Calculated properties

crystal & space group & theory & remark & highest Γ-point phonon frequency [cm⁻¹] \\
\hline
BaPtS & P6$_3$/mmc, no. 194 & PET-OMAD-S (machine-learned potential) & without LO-TO splitting & 189 \\